## MgZr3N4 in I4/mmm
r2SCAN+rVV10 results
calculated band-gap energy: 0.0 eV

## bismuth ruthenate in Fd-3m
r²SCAN results
calculated density: 8.82 g cm⁻³
E_hull (compound itself excluded from the hull): 8 meV per atom
cohesive energy: 4.59 eV/atom
total density of states (TDOS) at E_F: 0.24 per eV per atom

## Cr1 Ta2 in I4/mmm
r2SCAN+rVV10 results
specific surface energy of the easiest face in its most favourable termination: 3.00 J/m^2
work function of the most stable termination of the lowest-energy surface: 4.28 eV

## C1 Ga1 V3 in Cmcm, dilute-limit Bi incorporation
r²SCAN results
dilute heat of solution of Bi: 1.59 eV
E_sol(Bi) at the solubility limit: 1.59 eV
ΔV per Bi atom: 9.5 Å3

## CdAs in Pbca
HSE results
calculated minimum vertical gap between the valence and conduction bands: 0.85 eV
calculated fundamental gap including spin–orbit effects: 0.62 eV

## Na1 Sb1 Sn1 Te3 in C2/m
HSE results
calculated band-gap energy: 0.6 eV

## (100) Ruddlesden–Popper Ca3Mn2O7 surface in Cmc21
band alignment (HSE06, as a correction to r2SCAN) results
ΔE_c relative to InP (HSE06): 1.86 eV
E_v(InP) − E_v at the HSE06 level: -0.53 eV
minimum carrier injection barrier from InP at the lowest-energy surface in HSE06: -0.53 eV

## Ag8 Al2 Ga1 in C2/m
r²SCAN results
mean atomic volume: 17 A^3/atom

## (001) Au1 Ga5 Te8 surface in P-42m
r2SCAN+rVV10 results
specific surface energy: 0.2 J/m^2

## As1 Cu1 Pd5 in P4/mmm
r²SCAN results
heat of formation: -0.2 eV/atom

## (010) Os1 Pa1 surface in Cmcm
r²SCAN results
vacuum work function: 3.3 eV

## Nb2 W5 in R-3m
r²SCAN results
mean atomic volume: 16 A^3/atom

## (010) Ag1 Al1 S1 Se1 surface in Cc
r2SCAN+rVV10 results
ionization potential: 6.1 eV

## (001) Hf1 Pd12 Sn3 surface in P4/mmm
RPBE results
E_ads(H) from RPBE: -0.29 eV
E_ads(S) from RPBE: -1.50 eV
DFT-RPBE ΔΔE_ads(H − S): 1.22 eV

## Hf48 Mg15 Mn1 N16 in Fmm2
r²SCAN results
calculated band-gap energy: 0.0 eV

## Zr5Sb3Se in P63/mcm
r²SCAN results
mean atomic volume: 22 A^3/atom

## zinc nitride in Ia-3, non-spin-polarized
r2SCAN+rVV10 results
mean atomic volume: 11 A^3/atom

## Cu2 Se2 Sn1 Te2 Zn1 in C2
HSE06+D3 results
mean atomic volume: 25 A^3/atom

## B2 Pb1 Se4 in P21/c
r²SCAN results
rigidity modulus: 11 GPa
Young's modulus: 28 GPa

## (11-21) ordered CdTe0.8Se0.2 surface in P3m1
r2SCAN+rVV10 results
specific surface energy: 0.4 J/m^2

## SmCuS2 in P3m1
HSE results
minimum anti-site pair energy: 1.08 eV

## Ga3 Sc10 Te3 in P-62m
r²SCAN results
site magnetic moment (max.): 0.19 μ_B
saturation magnetisation μ_0M_s: 0.00 T
absolute spin polarisation at the Fermi level: 0.00 %
ferromagnetic stabilization energy relative to the lowest competing magnetic order: -5 meV per magnetic atom

## Ba16 Co15 O48 Rh1 in P-1
r2SCAN+U results
rigidity modulus: 28 GPa
Young's modulus: 76 GPa

## (010) Ca5 Ir1 surface in Pnma
RPBE results
E_ads(N) from RPBE: -1.39 eV

## Bi12 Ni4 Sr1 in Im-3
r2SCAN+rVV10 results
heat of formation: -0.1 eV/atom

## (21-30) tantalum monosulfide surface in P63/mmc
r2SCAN+rVV10 results
vacuum work function: 4.5 eV

## (0001) Mn1 Sn2 Te4 surface in R-3m
r2SCAN+rVV10 results
specific surface energy: 0.2 J/m^2

## Cu1 In1 Si1 Te4 in I-4
HSE results
mean atomic volume: 32 A^3/atom

## (211) ordered Sn0.25Ge0.5Si0.25 surface in I-42d
r²SCAN results
remark: may be polar
specific surface energy: 1.1 J/m^2

## Ca1 Hg7 Mg8 S32 Zn16 in P-42m
r2SCANh results
calculated band-gap energy: 2.8 eV

## (112) Al2 Ge1 Hf1 surface in I-4m2
r2SCAN+rVV10 results
specific surface energy: 1.4 J/m^2

## B2 Ba3 Pt7 in R-3m
r²SCAN results
heat of formation: -0.8 eV/atom